HSE06 hybrid DFT gives LaPtPb2Si (space group I4mm) (+1.2% uniaxial strain along [110]) a calculated band gap of 0.00 eV.
PET-MAD-S 1.6 (machine-learned potential) gives Si3As4 (space group P-43m, no. 215) (-4.5% uniaxial strain along [111], other dimensions held) an energy relative to the unstrained cell of 19.50 meV/atom and a uniaxial stress, positive in tension of -6.502 GPa.